First-principles data

| Formula | Symmetry | Theory | Formation energy [eV/atom] |
|---|---|---|---|
| La3Ru7B2 | R-3m, rhombohedral | r²SCAN | -0.24 |